formula  space group  system  method  remark  result
ordered Mg0.5Zn0.5Se(110) surface  P4/mmm, #123  8.2 Å thick film  DFT (PBEsol)  doubtful: the k-mesh, or the interpolation on it, may be too coarse  E_vac − EF 5.13 eV
CaCuP  P63/mmc  -  DFT-LDA  -  electronic density of states near the Fermi level (within about 0.2 eV) 0.163 states/eV per atom